{"compound": "Pt-Cu compound Pt₂Cu₃", "space_group": "Pm", "system": "neutral copper-site vacancy (VCu) (site 5 of 6), 30-atom cell", "method": "DFT-PBEsol", "density of states within about 0.4 eV of the Fermi level [states/eV per atom]": 0.609}
{"compound": "ruthenium nickel indium silicide (RuNi₃InSi₇)", "space_group": "Amm2", "system": "middle pair", "method": "DFT-PBEsol", "shortest distance between the two In atoms [Å]": 3.663}
{"compound": "Sc2Se3", "space_group": "P21/m", "method": "DFT-r2SCAN", "hole mass (harmonic mean over directions) [m_e]": 0.510}
{"compound": "Ga1 In2 P2 Sb1(010)", "space_group": "Imm2", "system": "12.5 Å film", "method": "mBEEF", "remark": "doubtful: it includes the strain energy of another functional's geometry", "surface energy [J/m2]": 0.66}
{"compound": "mercury lead oxide (HgPbO₃)", "space_group": "R3̄", "method": "DFT-r2SCAN", "calculated gap between filled and empty levels [eV]": 0.000}
{"compound": "Y2LuAlO6", "space_group": "R-3", "system": "neutral O vacancy, 30-atom cell, from the pure elements", "method": "DFT-HSE06", "remark": "doubtful: it includes the strain energy of another functional's geometry", "formation energy [eV]": 6.70}
{"compound": "As1 Ga4 In1 Sb4(112̄0)", "space_group": "R3m", "system": "8.6 Å film", "method": "DFT (LDA)", "remark": "doubtful: it includes the strain energy of another functional's geometry", "surface energy [J/m2]": 0.59}
{"compound": "HfS2", "space_group": "Fd-3m", "method": "DFT-r2SCAN", "calculated band gap [eV]": 0.95, "experiment": "HfS2 (P-3m1): band gap 1.9 eV"}
{"compound": "PuGe3", "space_group": "P4/mmm", "system": "La substituting for Pu, 1 in 8", "method": "DFT-PBEsol", "lattice constant a [Å]": 4.215, "lattice constant c [Å]": 4.172, "mean distance from the doped site to its 12 nearest neighbours [Å]": 3.029, "change in volume per atom [%]": 1.962}
{"compound": "Cd1 Hg1 Se1 Te1(110)", "space_group": "Pmc2₁", "system": "7.7 Å film", "method": "HISS", "calculated smallest direct gap [eV]": 2.002}
{"compound": "TaMoO4", "space_group": "I41md", "system": "(110) surface, 7.3 Å film", "method": "MS0", "remark": "doubtful: it includes the strain energy of another functional's geometry", "surface energy [J/m2]": 1.25}
{"compound": "Ag1 C2 N3", "space_group": "Pnma", "system": "magnesium substituting for silver (MgAg), 1 in 8", "method": "DFT-r2SCAN", "net spin moment of the cell [μB]": 1, "largest spin moment on one atom [μB]": 0.063}
{"compound": "magnesium cadmium zinc oxide (MgCdZn₄O₆)", "space_group": "C2/m", "system": "(100) face, 6.5 Å film", "method": "WC", "electron affinity [eV]": 4.55}
{"compound": "Ti-Ni-Al compound TiNiAl₆", "space_group": "C2/m", "system": "(010) face, 3.9 Å film", "method": "DFT (LDA)", "density of states within about 0.2 eV of the Fermi level [states/eV per atom]": 0.860}
{"compound": "Cs2PoI6", "space_group": "Fm-3m", "system": "(111) surface, 20.3 Å film", "method": "DFT-PBEsol", "ionization energy [eV]": 5.72}
{"compound": "zirconium rhodium antimonide (ZrRh₈Sb₂)", "space_group": "Immm", "system": "neutral antimony-site vacancy (VSb), 33-atom cell, from the pure elements", "method": "DFT-PBEsol", "formation energy [eV]": 4.17}
{"compound": "Ag2 Ge1 Mn1 S4", "space_group": "I4̄", "system": "neutral manganese-site vacancy (VMn), 32-atom cell, from the pure elements", "method": "DFT-PBEsol", "remark": "doubtful", "formation energy [eV]": 1.92}
{"compound": "O6 Ra1 Sb2", "space_group": "P3̄1m", "method": "DFT-PBEsol", "hole mass (harmonic mean over directions) [m_e]": 2.086, "shear modulus (Hill average) [GPa]": 40.02, "Young's modulus (Hill average) [GPa]": 104.7, "elastic constant C11 [GPa]": 194.4, "elastic constant C12 [GPa]": 92.90}
{"compound": "LaZnSi", "space_group": "P-6m2", "system": "(11-20) surface, 4.2 Å film", "method": "DFT-HSE06", "remark": "doubtful: it includes the strain energy of another functional's geometry", "surface energy [J/m2]": 1.25}
{"compound": "gold silver indium antimonide (Au₆AgIn₂Sb)", "space_group": "Cm", "system": "tin substituting for indium (SnIn) (10-fold site), 1 in 6", "method": "MACE-MPA-0 (machine-learned potential)", "substitution energy [eV]": 0.13}
{"compound": "Bi2 La1 Lu1 O2 S4", "space_group": "Imma", "method": "vdW-DF2", "remark": "doubtful: it includes the strain energy of another functional's geometry", "energy of mixing from LuOBiS2 and LaOBiS2 in the P4/nmm structure [meV/atom]": 1.638}
{"compound": "VMo2", "system": "(010) film, about 11 Å thick ({110} on the underlying cubic axes)", "method": "rMS-RPBEl", "work function [eV]": 4.43}
{"compound": "magnesium nickel oxide (MgNiO₃)", "space_group": "Pnma", "system": "(100) face, 5.1 Å film", "method": "DFT-HSE06", "calculated smallest direct gap [eV]": 1.573}
{"compound": "Ni-Au-In compound NiAu₂In", "space_group": "I4/mmm", "system": "(100) face, 8.1 Å film", "method": "DFT-r2SCAN", "surface energy [J/m2]": 1.04}